{"compound": "Nb2FePdSn2", "space_group": "I-42d", "method": "r²SCAN", "mean longitudinal polar phonon [meV]": 33}
{"compound": "Tm2MgSe4", "space_group": "Fd-3m", "method": "r2SCAN+rVV10", "remark": "4f levels left out", "calculated least direct gap [eV]": 1.84}
{"compound": "InTeBr", "space_group": "P21/c", "method": "r2SCAN+rVV10", "rms displacement along one axis at 298 K (In) [Å]": 0.155, "rms displacement along one axis at 298 K (Te) [Å]": 0.147, "rms displacement along one axis at 298 K (Br) [Å]": 0.190}
{"compound": "3R-MoTe2", "method": "r²SCAN", "rms displacement along one axis (Mo, 0 K) [pm]": 3.4, "rms displacement along one axis (Mo, 300 K) [pm]": 7.8, "rms displacement along one axis (Te, 0 K) [pm]": 3.5, "rms displacement along one axis (Te, 300 K) [pm]": 8.3}
{"compound": "LiInMo2O8", "space_group": "C2/c", "system": "evaluated at temperature T = 300 K", "method": "r²SCAN", "frequency below which heat is carried in 100 nm grains (50%) [cm-1]": 80, "frequency below which heat is carried in 100 nm grains (90%) [cm-1]": 314}
{"compound": "MoO3", "space_group": "Pna21", "system": "evaluated at temperature T = 600 K", "method": "r²SCAN", "lattice thermal conductivity within one 100 nm grain (a) [W/(m K)]": 2.3, "lattice thermal conductivity within one 100 nm grain (b) [W/(m K)]": 2.0, "lattice thermal conductivity within one 100 nm grain (c) [W/(m K)]": 4.0}
{"compound": "BaNd2ZnS5", "space_group": "I4/mcm", "method": "r²SCAN", "mean on site force constant (Ba) [N/m]": 48, "mean on site force constant (Nd) [N/m]": 117, "mean on site force constant (Zn) [N/m]": 123, "mean on site force constant (S) [N/m]": 102}
{"compound": "PtGeS4", "space_group": "C2/m", "method": "r2SCAN+rVV10", "rms displacement at 298 K (S, a) [Å]": 0.088, "rms displacement at 298 K (S, b) [Å]": 0.077, "rms displacement at 298 K (S, c) [Å]": 0.077}
{"compound": "RhTe6I3", "space_group": "R-3c", "method": "r2SCAN+rVV10 and r2SCAN", "strongest infrared line [cm-1]": 69, "strongest infrared line's intensity [km/mol]": 610, "total infrared intensity [km/mol]": 2011, "highest polar longitudinal frequency [cm-1]": 202}
{"compound": "CdAlSbTe", "space_group": "R3m", "method": "r2SCAN+SOC", "undoped Seebeck coefficient (900 K) [μV/K]": -420}
{"compound": "Na2HPO4", "space_group": "P21/c", "method": "r²SCAN", "static dielectric constant": 6.4}
{"compound": "RuSbS", "space_group": "P21/c", "system": "electrons", "method": "HSE06+SOC", "Seebeck coefficient at 900 K (doping 1e+18 per cm³) [μV/K]": -808, "Seebeck coefficient at 900 K (doping 1e+19 per cm³) [μV/K]": -616, "Seebeck coefficient at 900 K (doping 1e+20 per cm³) [μV/K]": -419, "Seebeck coefficient at 900 K (doping 1e+21 per cm³) [μV/K]": -230}
{"compound": "CaRu2O6", "space_group": "P-31m", "method": "PBEsol+U", "static dielectric constant": 20.5}
{"compound": "PbS", "space_group": "Cmcm", "method": "r2SCAN+rVV10", "highest mode slope [cm-1/GPa]": 3.9, "highest mode Gruneisen parameter": 0.68, "least Gruneisen parameter of modes from 50 cm-1": -0.8, "bulk modulus [GPa]": 38, "experimental value": "PbS (Fm-3m): bulk modulus 52 GPa"}
{"compound": "ZnInMoO4", "space_group": "Imma", "system": "evaluated at temperature T = 300 K", "method": "r2SCAN+U", "frequency below which heat is carried (50%) [cm-1]": 55, "frequency below which heat is carried (90%) [cm-1]": 137}
{"compound": "half-Heusler ScNiBi", "space_group": "F-43m", "system": "hole transport", "method": "HSE06+SOC", "Seebeck coefficient at 300 K (doping 1e+18 per cm³) [μV/K]": 186, "Seebeck coefficient at 300 K (doping 1e+19 per cm³) [μV/K]": 248, "Seebeck coefficient at 300 K (doping 1e+20 per cm³) [μV/K]": 94, "Seebeck coefficient at 300 K (doping 1e+21 per cm³) [μV/K]": 23}
{"compound": "KPuO2(CO3)", "space_group": "P63/mmc", "method": "HSE06", "electronic permittivity": 2.80, "refractive index": 1.67, "birefringence": 0.035, "reflectance below the gap": 0.063, "electronic polarisability [Å³ per formula unit]": 9.99}
{"compound": "D019 LaAl3", "method": "r²SCAN", "vibrational free energy (50 K) [meV/atom]": 37, "vibrational free energy (100 K) [meV/atom]": 35, "vibrational free energy (200 K) [meV/atom]": 20, "vibrational free energy (298 K) [meV/atom]": -5, "vibrational free energy (600 K) [meV/atom]": -124, "vibrational free energy (1000 K) [meV/atom]": -341}
{"compound": "Na2AgP2O7", "space_group": "C2/c", "method": "r²SCAN", "isochoric specific heat at 298 K [J/(g K)]": 0.635}
{"compound": "Mg31NiO32", "space_group": "Pm-3m", "system": "evaluated at temperature T = 600 K", "method": "r2SCAN+U", "median free path (heat carriers) [nm]": 73, "median speed (heat carriers) [km/s]": 6.2, "median lifetime (heat carriers) [ps]": 12}
{"compound": "V2Si2O7", "space_group": "Fd-3m", "method": "r2SCAN+U", "remark": "without LO-TO splitting", "highest zone-center phonon frequency [cm-1]": 926}
{"compound": "Sr5SnTe6", "space_group": "C2/m", "method": "r2SCAN+rVV10", "vibrational free energy (50 K) [meV/atom]": 16, "vibrational free energy (100 K) [meV/atom]": 8, "vibrational free energy (200 K) [meV/atom]": -23, "vibrational free energy (298 K) [meV/atom]": -66, "vibrational free energy (600 K) [meV/atom]": -241, "vibrational free energy (1000 K) [meV/atom]": -535}
{"compound": "beta-RbSiH3", "method": "r²SCAN", "mean phonon frequency (Rb) [cm-1]": 65, "mean phonon frequency (Si) [cm-1]": 201, "mean phonon frequency (H) [cm-1]": 1059}
{"compound": "BaY2Si2O7F2", "space_group": "P-1", "method": "HSE06", "electronic permittivity": 2.90, "refractive index": 1.70, "birefringence": 0.025, "reflectance below the gap": 0.068, "electronic polarisability [Å³ per formula unit]": 17.3}